We ran r²SCAN on Al2O3 (aluminium oxide) [#167] (corundum phase, [0001] compression, transverse and shear stresses relaxed) and found that its Al-O bond length (most elongated or least shortened bond) under a compressive strain of 22% is 1.846 angstrom.